Calculated properties

| formula | symmetry | theory | result |
|---|---|---|---|
| CaCu2ZnAl | Imm2 | r2SCAN | principal component of the electric field gradient at the calcium site 1.12 ×10²¹ V/m²; η of the EFG at Ca 0.23; size of the Ca NMR quadrupolar coupling C$_Q$ 1.11 MHz; highest NQR transition frequency for Ca 0.236 MHz; principal component of the electric field gradient at the zinc site 3.26 ×10²¹ V/m²; η of the EFG at Zn 0.56 |
| tetragonal La$_3$ScMg$_4$ | P4/mmm | r2SCAN | principal component of the electric field gradient at the scandium site 0.59 ×10²¹ V/m²; η of the EFG at Sc 0.00; size of the Sc NMR quadrupolar coupling C$_Q$ 3.15 MHz; highest NQR transition frequency for Sc 0.675 MHz |